Simulation summary

monoclinic hafnium(IV) oxide (#14), Sn atom occupying a Hf lattice site, q = 0 by r²SCAN -> average net Bader charge of 2 hafnium atoms at a distance of 3.5 Å from the defect centre 2.66 e, Q_O (Bader, single atom at r = 3.6 Å from the defect centre) -1.29 e, Q_Hf (Bader, single atom at r = 3.6 Å from the defect centre) 2.65 e